Crystal  Space group  Case  Functional  Remark  Result  experiment
N3 Ta5 W1  #8  -  DFT-PBE  -  atomic volume 13.3 Å^3/atom  -
Sb1 Sc1 Se2 Te1  -  ultrathin sheet  HSEsol  doubtful  electron affinity χ 4.03 eV  -
1T-molybdenum(IV) telluride  -  at 1 GPa  revTPSS  -  density of states within about 0.2 eV of the Fermi energy 0.372 states/eV per atom; ⟨v_F⟩ 3.463 10⁵ m/s  -
tungsten monophosphide (WP)  #187  -  DFT-PBE  -  density of states within about 0.2 eV of the Fermi energy 0.398 states/eV per atom; ⟨v_F⟩ 6.596 10⁵ m/s  -
Ge1 Mn6 Si1  #123  -  DFT-PBE  not the ground state  atomic volume 11.8 Å^3/atom  -
Mo1 Se1 Te1  #156  -  MACE-MPA-0 (machine-learned potential)  doubtful: it includes the strain energy of another functional's geometry  formation enthalpy -0.30 eV atom⁻¹  -
Al2 C1 Cd1 Si1  #156  at 3 GPa  DFT-r2SCAN  -  calculated density 4.062 g cm⁻³; average distance from each atom to its closest neighbor 2.268 Å; ⟨d⟩ from the Cd site to its 9 NNs 3.175 Å  -
cinnabar-type mercury(II) selenide  #154  -  DFT-HSE06  -  calculated E_g^dir 1.319 eV  HgSe (F-43m): band gap 0.0 eV (zero-gap material)
barium hafnium sulfide (BaHfS3)  #156  -  DFT-r2SCAN  -  harmonic average of the effective mass of holes over crystal directions 0.874 m_0  -
tetragonal titanium(II) hydride  -  -  DFT-PBE  -  density of states within about 0.2 eV of the Fermi energy 0.375 states/eV per atom; polarization-averaged intraband plasma energy 3.192 eV; unscreened plasma energy in the basal plane 3.122 eV; c-axis Drude plasma frequency 3.326 eV; ⟨ρλ⟩ (orientational average) 15.14 10⁻¹⁶ Ω m²; resistivity–mean free path product in the basal plane 15.87 10⁻¹⁶ Ω m²  -
CrWMo2O12  Imm2  -  DFT (LDA)  -  formation enthalpy -2.17 eV atom⁻¹  -
In2 S1 Se1  -  ultrathin sheet  DFT-HSE06  doubtful  electron affinity χ 4.09 eV  -
MoS2  -  sheet  DFT-PBEsol  -  harmonic average of the effective mass of holes over crystal directions 0.562 m_0  -
C1 N4 Si2  #41  -2% biaxial strain in the (001) plane  PET-OMAD-S (machine-learned potential)  -  strain energy 10.41 meV/atom; mean in-plane stress σ_∥ (positive = tensile) -5.420 GPa  -
Cu2 I1 P1  #166  -  PET-OMat-S (machine-learned potential)  -  min. optical phonon freq. at Γ (imag. as negative) -35.29 1/cm  -
wurtzite CuCl  P63mc  -  PET-MAD-S 1.6+D3(BJ) (machine-learned potential)  -  min. optical phonon freq. at Γ (imag. as negative) 33.52 1/cm  -